BEEF-vdW predicts that Pt2CuLi (space group Fm-3m) (remark: without LO-TO splitting) has a maximum zone-center phonon frequency (no LO-TO splitting) of 407 cm-1.